AM05 gives a neutral Mg monovacancy (V_Mg) in Pd₂YMg [P4/mmm, #123] (calculated in a cell of 32 atoms) a density of electronic states g(E) within roughly 0.4 eV on either side of the Fermi level of 0.425 states/eV per atom.

GGA-PBEsol predicts that a Li-for-Ni substitution (Li_Ni) in CuAl2-type NiTa₂ [I4/mcm, #140] (1/8 substitution) has a density of electronic states g(E) within roughly 0.4 eV on either side of the Fermi level of 0.953 states/eV per atom.